We ran HSE on Sr2CaMgCu4Sb4 [C2/m] (+1% biaxial strain in the (001) plane, other dimensions held) and found that its DOS within ~0.4 eV of E$_F$ is 0.052 states/eV per atom.
We ran GGA-PBEsol on La$_5$Sc$_3$Sb$_8$ [R-3m] and found that its enthalpy of formation is -1.11 eV atom⁻¹.
We ran r²SCAN on ScAl$_2$BP$_4$ [Imm2] and found that its mass per unit volume is 2.521 g/cm³, its nearest-neighbor distance averaged over all atoms is 2.198 Å, its lattice constant a is 3.816 Å, its b is 11.84 Å, its c-axis lattice parameter is 6.811 Å and its mean distance d$_{avg}$ of the 5 nearest atoms from the Sc site is 2.577 Å.
We ran SevenNet-l3i5 (machine-learned potential) on NbPb$_2$ [Fddd] and found that its enthalpy of formation is 0.18 eV atom⁻¹.
When Cs5AuO2Se [P4/mmm] is calculated with r²SCAN (remark: doubtful), the m$_h$* (harmonic average over directions) is 1.847 m0.
We ran HSE on TiRhCoGe [R3m] (ε$_{biax}$ = -1.6% in the (0001) plane) and found that its calculated band gap E$_g$ is 1.02 eV.
We ran HSE on KAt [F-43m] and found that its calculated band gap E$_g$ is 4.15 eV.
When Ga5ScN6 [Pmm2] is calculated with DFT-LDA (remark: doubtful: it includes the strain energy of another functional's geometry), the enthalpy of formation is -0.87 eV atom⁻¹.